First-principles data

amorphous Al2O3 with 7.2 OH per nm², reaction [C5H7O2]* + MoOF4 → F* + [C5H7O2]MoOF3* at a full inhibitor layer of acetylacetone (enol) (bound by Hacac + OH* → C5H7O2* + H2O; 3.6 per nm²), less one molecule per cell,, 1.11 nm² cell
functional: r2SCAN+rVV10
remark: one patch of a glass that a learned potential made; the slab has a lower form
Bader charge on the reacting Al atom in the transition state: 2.60 e
Bader charge on the reacting O atom in the transition state: -1.33 e
Bader charge on the reacting Mo atom in the transition state: 2.96 e
Bader charge on the reacting F atom in the transition state: -0.75 e